Simulation summary

- NbCr2(10-10) surface (P6_3/mmc), 4.2 Å thick film: r2SCAN meta-GGA surface energy 3.16 J/m²
- LaNiP (P6_3/mmc), O substitutional on P, 1 of 12 replaced: BEEF-vdW average DOS within approximately ±0.4 eV of the Fermi level 0.507 states/eV per atom
- Ni3Cu4 (R3m): EAM (force field) bulk modulus 140 GPa
- ZrNbO4F (P2221), S substituting for O (next to 1 Nb), 1 in 16: r2SCAN meta-GGA substitution energy E_sub 3.51 eV